Ag₄CuI₅ [P1̄] by r²SCAN+rVV10 → vdW-corrected r2SCAN ω_min over optical modes at Γ and cell-doubling modes 13 1/cm